Computed values

- gaseous SbHMe, name: hydrido(methyl)antimony: B2GP-PLYP-D3(BJ)//ωB97X-D3(BJ) (remark: not checked against measurements) vertical ionization energy 8.01 eV, adiabatic ionization energy 7.98 eV, vertical electron affinity 0.94 eV, adiabatic electron affinity 1.00 eV, anion vertical detachment energy 0.99 eV
- [Cu(C₂H₇O₇P₂)(H₂O)₄]+ in water, octahedral, doublet, ligand bound by 1 alcohol OH and 1 phosphoryl O, protonated at coordinated alcohol O and phosphoryl O ×3; ligand, in any protonation state: 1-hydroxyethane-1,1-diphosphonate: B3LYP-D4/C-PCM with no outer waters highest harmonic wavenumber 3839 cm-1
- tetragonal barium titanate, Co_Ba defect: DD-RSH-CAM (remark: the perfect host is probably unstable at 0 K) distance from the Co atom to its nearest neighbour, O (charge -1) 2.02 Å, displacement of the Co atom from the lattice site (charge -1) 1.14 Å
- non-crystalline In–Ga–Zn oxide with [In]:[Ga]:[Zn] = 1:1:2, O atom (bonded to 1 Ga and 3 Zn; 3.32 Å from the defect) at an O vacancy (charge +2; the missing O was bonded to 2 In and 2 Zn; nearest metals Zn at 1.7 Å, In at 2.6 Å, Ga at 3.0 Å, Zn at 3.1 Å and Zn at 3.2 Å): LAK on r2SCAN geometries (remark: such values missed their lab check; a learned potential made the glass; includes a lasting rearrangement of the glass) quadrupole coupling C_Q of ¹⁷O 2.92 MHz
- the reaction TiCpCl3* + AlH3* → TiCpCl2* + AlH3Cl* on Al-terminated γ-TiAl(110): optB88-vdW//rev-vdW-DF2 (remark: this method puts whole depositions too far uphill; a bond is so stretched that an adsorbate may be little more than its pieces) reaction energy (each species adsorbed separately) -1.36 eV
- CH₃ adsorbed on the Si-terminated NbSi₂(10-12) surface: r2SCAN+rVV10//rev-vdW-DF2 (remark: the same calculation in rev-vdW-DF2 missed its lab check on binding energies) harmonic free energy of adsorption at 10 Pa (200 °C) -1.25 eV, harmonic free energy of adsorption at 10 Pa (300 °C) -1.00 eV, harmonic free energy of adsorption at 10 Pa (400 °C) -0.75 eV
- cleavage of the Si–O bond by aqueous HF₂⁻ in the Si(OH)F₂-OSiH₃ cluster model of SiO₂, 1 further explicit water, etchant at 1 mol/L, associative path: ωB97M-V/SMD//B3LYP-D4 (remark: this method missed its lab check; with so few waters the separated reactants lie too high, so the etchant seems too reactive) electronic energy of the reactant complex relative to the separated reactants -45.4 kJ/mol, electronic energy of the first transition state relative to the separated reactants (Si-F forms and H transfer) -45.3 kJ/mol, electronic energy of the intermediate relative to the separated reactants (adduct) -70.7 kJ/mol, electronic energy of the second transition state relative to the separated reactants (Si-O breaks and H transfer) -31.0 kJ/mol, electronic energy of the product complex relative to the separated reactants -86.4 kJ/mol
- Hf₀.₅Zr₀.₅O₂:Cr (Pca2₁, 18.8% cation-site substitution, 4.69% of O sites vacant for charge balance), stress-free, one quasi-random Hf13Zr13Cr6O61 cell: r2SCAN+rVV10 effective coordination number of Cr 5.1, mean bond length of Cr 1.982 Å, effective coordination number of Hf 6.3, mean bond length of Hf 2.114 Å, effective coordination number of Zr 6.6, mean bond length of Zr 2.134 Å
- unsupported 8-cation-layer (101) slab cleaved from ferroelectric o-ZrO₂ (Pca21), polar axis c, with 1 × (O replaced by N on the positive face and O replaced by F on the negative face) per 37 Å² cell: r2SCAN+rVV10 (remark: not checked against measurements) polar displacement in the film's middle as a share of the bulk's (along the bulk's direction) 93 %, polar displacement of the cations relative to the anions in the film's middle (in-plane magnitude) 0.177 Å, polar displacement of the cations relative to the anions in the film's middle (toward the positive face) 0.205 Å
- Ga(C₅H₇O₂)(H₂O)₄²⁺ (aq), octahedral, singlet, ligand bound by 2 carbonyl O; ligand, in any protonation state: acetylacetonate: B3LYP-D4/C-PCM with 12 explicit outer waters mean bond length from Ga to the ligand's carbonyl O 1.961 Å, mean bond length from Ga to water 2.013 Å, number of hydrogen bonds donated to the outer waters 8, number of hydrogen bonds accepted from the outer waters 3
- Ge(100)-p(2×2) (clean, buckled dimers), Cl atom (in CH3AlCl; bonded to Al) of reacted AlMe2Cl (split into CH3AlCl (on Ge) and CH3 (on Ge)), coverage 0.78 per nm²: r2SCAN on r2SCAN+rVV10 geometries (remark: other products may be lower) Bader charge of Cl (ground state) -0.83 e, Bader charge of Cl (with the core hole, counting its charge) -0.02 e, adsorbate's gain of Bader electrons with the core hole (which overstates the charge transfer) 0.33
- an N vacancy near the interface of Si3N4 on the polar faces of GaN, 3.3 Å into the GaN from interface 2, the N face, (000-1), of GaN against Si3N4, at a site bonded to 4 Ga: HSE (remark: one site in one model) net spin moment (charge state +3) 0.00 μB, shortest distance across the vacancy, Ga-Ga (charge state +3) 3.85 Å
- alpha-quartz SiO2 [P3221], C on Si's site next to Mg on Si's site, charge -1, spin 1/2, about C1 symmetry, nucleus: O with 2 Si at 1.61 to 1.62 Å, 2.52 Å from the atom with the most spin: DD-PBE0 on HSE06 geometries isotropic ¹⁷O hyperfine coupling a -17.1 MHz, axial ¹⁷O hyperfine coupling b (A∥ = a + 2b) -6.32 MHz, quadrupole coupling eQVzz/h of ¹⁷O -5.40 MHz, net spin on the atom (in its Voronoi cell) 0.031 electrons
- reaction HBr* → Br* + H* on Si-terminated TiSi(210) (axes b < c < a): RPBE//rev-vdW-DF2 (remark: not checked against measurements) reaction energy (each species adsorbed separately) -1.16 eV
- gas-phase ion-pair formation e⁻ + SiF2(NHMe) → SiF2⁻ + NHMe⁺ (rearranged) + e⁻: r2SCAN-D4//ωB97X-D3(BJ) (remark: not checked against measurements) thermochemical threshold energy at 0 K 8.12 eV
- Ru [P63/mmc], jump of one solute Pd atom into a neighboring Ru vacancy, 2.64 Å jump with fractional vector 0.33, 0.67, 0.5: r2SCAN + a wind-force scattering model (remark: this method missed its lab check; the calculated sign isn't robust; its sign is often wrong in transition metals) electron-wind coefficient K, the wind's effective charge times the resistivity (negative if pushed along the electron flow) (current along the jump) 9 μΩ cm, electron-wind coefficient K, the wind's effective charge times the resistivity (negative if pushed along the electron flow) (current along c) 4 μΩ cm, electron-wind coefficient K, the wind's effective charge times the resistivity (negative if pushed along the electron flow) (current across c) 17 μΩ cm
- clean Si(001) 2×1, reaction SiHCl3(g) → SiCl3* + H* (dissociative adsorption) at the two atoms of one dimer (bare Si and bare Si), 2.36 nm² cell: HSE06-D3(BJ)//r2SCAN+rVV10 (remark: not checked against measurements) adsorption energy before reaction (negative if bound) -0.54 eV, reaction energy (from the separated reactants to the product) -2.65 eV
- pristine Ru(0001) compared to a-HfO₂ with a surface OH density of 6.7 per nm², initial uptake of HfCl4 after the inhibitor trimethylamine (100 Pa; a layer with a one-molecule gap in each cell wherever it stays), precursor at 10 Pa: transition-state theory on optB88-vdW//r2SCAN+rVV10 (no better than guessing on published processes) (remark: r2SCAN+rVV10 missed its lab check on sticking probabilities; first steps on ideal surfaces, not a film's selectivity; one patch of a glass that a learned potential made; this approach missed its lab check on selectivity; uptake on HfO2 may be too high; uptake on Ru(0001) may be too high) log10 of the uptake rate on Ru(0001) over that on HfO2 (150 °C) 0.0, log10 of the uptake rate on Ru(0001) over that on HfO2 (250 °C) 0.0
- wurtzite AlN(0001) capacitor with short-circuited Pt(110) electrodes, 8 cation planes thick, fcc Pt strained to fit the film, abrupt single-domain model: r2SCAN+rVV10 (remark: not checked against measurements; an electrode reconstructed) out-of-plane electric field in the film (negative if it opposes the polarization) -0.9 MV/cm
- an adlayer of atomic Co on Co/Si-terminated CoSi(100), 1.17 nm² cell: rev-vdW-DF2 work function (0.9 per nm²) 4.65 eV, mean Bader charge per adsorbate (0.9 per nm²) -0.26 e, work function (20.5 per nm²) 5.01 eV, mean Bader charge per adsorbate (20.5 per nm²) -0.06 e, work function (23.0 per nm²) 5.00 eV, mean Bader charge per adsorbate (23.0 per nm²) -0.05 e
- bare C54-TiSi2(001), reaction Hf(OiPr)4 → Hf(OiPr)3* + OiPr* (with further changes of bonds; Hf(OiPr)4 = tetraisopropoxohafnium), 1.57 nm² cell, gas at 10 Pa: transition-state theory on optB88-vdW//r2SCAN+rVV10 (remark: r2SCAN+rVV10 missed its lab check on sticking probabilities; a higher saddle may lie on the way; a lower path may exist; includes a rearrangement of the surface; other bonds change too; the product can fall back, so it assumes a further step that takes 1 s; the slab has a lower form) log10 of the net rate per site in s⁻¹, ignoring competing reactions (150 °C) -1.7, log10 of the net rate per site in s⁻¹, ignoring competing reactions (250 °C) -1.2, log10 of the net rate per site in s⁻¹, ignoring competing reactions (350 °C) -0.9, log10 of the net rate per site in s⁻¹, ignoring competing reactions (450 °C) -0.7
- Ga-doped rutile TiO₂ with 2 Ga replacing Ti and 1 O vacancy per 16 formula units, lowest arrangement found, stress-free, space group Cm: r2SCAN+rVV10 (remark: not checked against measurements) effective coordination number of Ga 5.4, largest displacement of Ga from its ideal site 0.30 Å, largest displacement of O from its ideal site 0.18 Å
- rutile-type TiO₂ with 1 Al on the Ti sublattice and 1 F on the O sublattice per 16-formula-unit cell, lowest arrangement found, stress-free, space group Cm, the ideal rutile cell's axes a ≤ b, single domain at 0 K and fixed strain: GGA-PBEsol (remark: the same calculation in r2SCAN+rVV10 missed its lab check; the cell is polar, so this may be a frozen ferroelectric's response; undoped rutile TiO2 comes out much too soft) mean static permittivity 312, static permittivity along a 199, static permittivity along b 199, static permittivity along c 540
- gas-phase reaction Al(CH3)3 + cyclo[NHSiH2NHSiH2] → Al(NHSiH2NHSiH2CH3)(CH3)2, second reactant: a molecular model of a silazane ring of two Si; surface modeled: silicon nitride: r2SCAN-D4//ωB97X-D3(BJ) (remark: not checked against measurements; a structure keeps a stray imaginary mode) activation enthalpy at 298 K (from separated reactants, singlet path) -40.4 kJ/mol
- the gas-phase dissociation CuCp(NH3)⁺ → CuCp + NH3⁺: ωB97M-V//ωB97X-D3(BJ) (remark: not checked against measurements) dissociation energy at 0 K 4.80 eV
- gas-phase ion-pair formation e⁻ + PdH(acac) → Pd(acac)⁺ + H⁻ + e⁻, acac: acetylacetonato: r2SCAN-D4//ωB97X-D3(BJ) (remark: not checked against measurements) thermochemical threshold energy at 0 K 8.94 eV
- two-atom system of uncharged P and Ni in free space, lowest electronic state found: scalar-relativistic r2SCAN highest occupied orbital energy (0.2 Å apart) -3.99 eV, highest occupied orbital energy (0.25 Å apart) -3.67 eV, highest occupied orbital energy (0.3 Å apart) -3.39 eV, highest occupied orbital energy (0.35 Å apart) -2.51 eV, highest occupied orbital energy (0.4 Å apart) -5.28 eV, highest occupied orbital energy (0.45 Å apart) -6.12 eV
- zincite (zinc oxide), Bi_Zn defect, charge +1, no free-carrier scattering, averaged over directions: PBEsol (partly with r2SCAN force constants) + T-matrix and Boltzmann transport (remark: the same calculation in r2SCAN missed its lab check on dopants that give free carriers; the defect's scattering is probably a little low) lattice thermal conductivity at 300 K (1e17 defects/cm³) 46.2 W/(m K), lattice thermal conductivity at 300 K (1e18 defects/cm³) 44.8 W/(m K), lattice thermal conductivity at 300 K (1e19 defects/cm³) 38.3 W/(m K), lattice thermal conductivity at 300 K (1e20 defects/cm³) 23.1 W/(m K), lattice thermal conductivity at 300 K (1e21 defects/cm³) 7.73 W/(m K)
- InGaZnO₄ in the amorphous phase, Zn atom (bonded to 4 O at 1.92 to 2.02 Å), defect-free, quenched sample 8: HSE06 on r2SCAN geometries (remark: such values missed their lab check; a learned potential made the glass) quadrupole coupling C_Q of ⁶⁷Zn 19.0 MHz
- lone Ru adatom on the Mo-alloyed Ta(110) surface, with Mo in 25% of top-layer sites: GGA-PBEsol (remark: the same calculation in r2SCAN+rVV10 missed its lab check on metal adatoms; the added element's arrangement is assumed) adsorption energy from the free atom (negative if bound) -7.637 eV
- H interstitial near the amorphous SiO₂/amorphous InGaZnO₄ interface, 5.3 Å into the amorphous InGaZnO4 from interface 1, bonded to 1 O at charge +1, bonded to 1 Ga at charge -1: TASK (remark: one site in one model; one charge is only metastable; the glass itself may hold the carrier; the same calculation in HSE06 missed its lab check) transition level above valence band of amorphous InGaZnO4 (+1/-1) 2.51 eV
- Cl interstitial in 5:1:6 (In:Ga:Zn) amorphous In-Ga-Zn oxide, at a site where it rests at charge -1 as a chloride ion, with Cl bonded to Zn at 2.33 Å, Zn at 2.47 Å, Zn at 2.65 Å, Fermi level at the conduction band minimum, against ½Cl2: HISS (remark: a learned potential made the glass; not checked against measurements; one site in one model) formation energy (charge -1) -0.76 eV